Simulation summary

Crystal, Space group, System, Theory, Remark, Result
Ta(110) with 0.8×10¹⁴ cm⁻² F adsorbed on the terrace, -, "etch step *TaF3 + *F → TaF4(g) (the Ta is an adatom, and takes F from the terrace), 1.23 nm² supercell", rev-vdW-DF2//r²SCAN+rVV10, not checked against measurements; the open-shell product is less sure, desorption energy of the volatile product 3.37 eV
"AlN(0001), with three F for every four top Al atoms", -, "ligand transfer F* + BCl3 → Cl* + BFCl2, which hands Cl to a top Al atom (originally bonded to 3 N and 3 F), 1.33 nm² cell", transition-state theory on RPBE//r²SCAN+rVV10, r2SCAN+rVV10 missed its lab check on barriers; a higher saddle may lie on the way; the polar slab has an unscreened field, log10 of the rate constant (s⁻¹) from the adsorbed state at 150 °C 5.9; log10 of the rate constant (s⁻¹) from the adsorbed state at 250 °C 7.3; log10 of the rate constant (s⁻¹) from the adsorbed state at 350 °C 8.3
AsB, F4̄3m, "(111)[112̄] shear at a constant hydrostatic pressure of 8 GPa, other stress components relaxed, stress and strain relative to the hydrostatic state", r²SCAN, -, enthalpy change on shearing to 21% strain at constant pressure 185.3 meV/atom; enthalpy change on shearing to 24.5% strain at constant pressure 238.8 meV/atom; enthalpy change on shearing to 28% strain at constant pressure 295.5 meV/atom; enthalpy change on shearing to 31.5% strain at constant pressure 354.0 meV/atom; enthalpy change on shearing to 35% strain at constant pressure 414.4 meV/atom; enthalpy change on shearing to 38.5% strain at constant pressure 475.3 meV/atom
beta-N₄Si₃, -, "nearest-neighbor Hf_Si–V_N pair, N site with 3 Si ligands, mean bond length 1.73 Å, net spin moment 0 μB when the charge is -1 and 1 μB when it is -2, metastable geometry at charge -2", r²SCAN, -, "offset ΔQ of the potential energy curve minima for charge states -1 and -2 1.33 amu^½ Å; max. atomic displacement, -1/-2 0.08 Å"
surface reaction MoO₂Br₂* → MoOBr₂* + O* on silicon-terminated tetragonal MoSi₂(112) precovered with 4.0 N(CH₃)₂/nm², -, supercell area of 1.24 nm², RPBE//rev-vdW-DF2, the surface itself rearranges; any barrier to entering the layer is left out, TS energy vs. gas-phase reactant 0.49 eV
zinc blende SeZn, F4̄3m, "nearest-neighbor V_Se–Hᵢ pair, charge +1, atom: Se with 4 Zn at 2.37 to 2.49 Å, 4.0 Å from the defect", HSE06 ΔSCF on r²SCAN geometries, "such values missed their lab check, which had only other elements", Se 3d core-level shift relative to the perfect crystal 0.50 eV
Si–O bond cleavage in the low-k organosilicate cluster model Si(OSiH₃)(CH₃)₂–OSiH₃ by HF₂⁻ with NH₄⁺ in aqueous solution, -, "3 additional explicit water molecules, 1 M preassociated etchant, associative pathway", LC-ωPBE-D3(BJ)/SMD//B3LYP-D4, this method missed its lab check, "Gibbs free energy of association of the separated reactants into the reactant complex at 25 °C 28.0 kJ mol⁻¹; ΔG‡(TS1) vs. separated reactants (Si–F formation + H transfer, 25 °C) 82.9 kJ mol⁻¹; relative Gibbs energy of the intermediate adduct (25 °C, separated reactants taken as zero) 69.2 kJ mol⁻¹; Gibbs free energy of TS2 (Si–O bond cleavage with 2 H transfers) relative to the separated reactants at 25 °C 75.0 kJ mol⁻¹; ΔG of the product complex vs. separated reactants (25 °C) 36.0 kJ mol⁻¹"
elementary step SiClI₂* → SiI₂* + Cl* on the Si-terminated (210) surface of HfSi (cell with b < c < a), -, -, RPBE//rev-vdW-DF2, not checked against measurements, "energy change of the surface reaction, each species adsorbed on its own -0.47 eV"